First-principles data

crystal & space group & functional & wavenumber of the lowest optical phonon at the Γ point [cm^-1] \\
\hline
Cu2Ti3O8 & C2/m & r2SCAN+U & 95 \\